Calculated properties

At the MACE-MPA-0 (machine-learned potential) level, a sheet of In2TeS shows an E_mix (reference: InS and InTe sheets of the same type) of 15.03 meV/atom.
According to MACE-MPA-0 (machine-learned potential), a sheet of In4Te3S has an E_mix (reference: InS and InTe sheets of the same type) of 14.91 meV/atom.